DFT results

Calculations on the recoil ejection of NH3 from the surface of H-modified TiN(100) (16.8 H nm⁻² added to the bare surface) (center-of-mass impulse on NH3 along the outward normal, with its N atom 0.49 Å below the highest atom and 1 N-Ti bond to the substrate, cell area 0.71 nm², T = 0 K) with r2SCAN molecular dynamics (remark: not checked against measurements; may be off, as the trajectory didn't conserve energy well) yield an estimated outward translational kinetic energy of emitted NH3 far from the surface, given a recoil of 1.636 eV of 0.07 eV.